Q: What does r²SCAN give for PbUO<sub>4</sub> (space group Pbcm, orthorhombic)?
A: The isochoric specific heat capacity (298 K) is 0.248 kJ/(kg K).

Q: What does r2SCAN+rVV10 give for ordered ZnTe<sub>0.75</sub>Se<sub>0.25</sub> (space group P-43m, cubic)?
A: The isochoric specific heat capacity (298 K) is 0.265 kJ/(kg K).

Task: estimate the r²SCAN result for Sr<sub>6</sub>CaZr(BO<sub>3</sub>)<sub>6</sub> (space group R-3, rhombohedral).
Answer: isochoric specific heat capacity (298 K) 0.540 kJ/(kg K)

Q: What does r2SCAN+rVV10 give for YI3 (space group R-3)?
A: The isochoric specific heat capacity (298 K) is 0.208 kJ/(kg K).

Task: estimate the r2SCAN+U result for LiFeP<sub>2</sub>O<sub>7</sub> (space group P2<sub>1</sub>, monoclinic).
Answer: isochoric specific heat capacity (298 K) 0.742 kJ/(kg K)

Task: estimate the r²SCAN result for LaZnAsO (space group R-3m, rhombohedral).
Answer: isochoric specific heat capacity (298 K) 0.310 kJ/(kg K)

Q: What does r²SCAN give for HfZrSi<sub>2</sub>O<sub>8</sub> (space group I-4m2, tetragonal)?
A: The isochoric specific heat capacity (298 K) is 0.437 kJ/(kg K).

Task: estimate the r2SCAN+rVV10 result for Zn5Te4S (space group Imm2).
Answer: isochoric specific heat capacity (298 K) 0.273 kJ/(kg K)

Task: estimate the r²SCAN result for SrCuScS3 (space group Cmcm).
Answer: isochoric specific heat capacity (298 K) 0.472 kJ/(kg K)

Q: What does r2SCAN+rVV10 give for LiZnPSe4 (space group I-4)?
A: The isochoric specific heat capacity (298 K) is 0.376 kJ/(kg K).

Task: estimate the r2SCAN+rVV10 result for Ag<sub>2</sub>BeSnSe<sub>4</sub> (space group I-4, tetragonal).
Answer: isochoric specific heat capacity (298 K) 0.280 kJ/(kg K)

Task: estimate the r2SCAN+rVV10 result for BaPb5S6 (space group C2/m).
Answer: isochoric specific heat capacity (298 K) 0.212 kJ/(kg K)

Task: estimate the r²SCAN result for Mg<sub>2</sub>V<sub>2</sub>O<sub>7</sub> (space group C2/m, monoclinic).
Answer: isochoric specific heat capacity (298 K) 0.759 kJ/(kg K)

Task: estimate the r²SCAN result for Mg<sub>2</sub>ScTaO<sub>6</sub> (space group R3, rhombohedral).
Answer: isochoric specific heat capacity (298 K) 0.502 kJ/(kg K)

Task: estimate the r2SCAN+U result for YCrGeO<sub>5</sub> (space group Pbam, orthorhombic).
Answer: isochoric specific heat capacity (298 K) 0.493 kJ/(kg K)

Task: estimate the r²SCAN result for Bi<sub>2</sub>O(PO<sub>4</sub>) (space group C2/c, monoclinic).
Answer: isochoric specific heat capacity (298 K) 0.278 kJ/(kg K)

Q: What does r²SCAN give for Sr3Al3Ge2SbO14 (space group P321)?
A: The isochoric specific heat capacity (298 K) is 0.496 kJ/(kg K).

Q: What does r²SCAN give for HfS2 (space group P21/m)?
A: The isochoric specific heat capacity (298 K) is 0.278 kJ/(kg K).

Task: estimate the r²SCAN result for Sr<sub>2</sub>Cu(HSeO<sub>3</sub>)<sub>2</sub>(SeO<sub>3</sub>)<sub>2</sub> (space group P-1, triclinic).
Answer: isochoric specific heat capacity (298 K) 0.505 kJ/(kg K)

Task: estimate the r2SCAN+rVV10 result for NpI<sub>3</sub> (space group Cmcm, orthorhombic).
Answer: isochoric specific heat capacity (298 K) 0.159 kJ/(kg K)

Q: What does r²SCAN give for Zn<sub>3</sub>BeS<sub>4</sub> (space group I-42m, tetragonal)?
A: The isochoric specific heat capacity (298 K) is 0.515 kJ/(kg K).

Task: estimate the r²SCAN result for MgTi2O5 (space group Cmcm).
Answer: isochoric specific heat capacity (298 K) 0.726 kJ/(kg K)

Q: What does r²SCAN give for PbSb2O6-type CaSb<sub>2</sub>O<sub>6</sub>?
A: The isochoric specific heat capacity (298 K) is 0.433 kJ/(kg K).

Q: What does r²SCAN give for LaNiBi (space group F-43m, cubic)?
A: The isochoric specific heat capacity (298 K) is 0.180 kJ/(kg K).